TASK run on CaCu5-type Pt5Sr finished: density of electronic states g(E) within roughly 0.2 eV on either side of the Fermi level = 0.538 states/eV per atom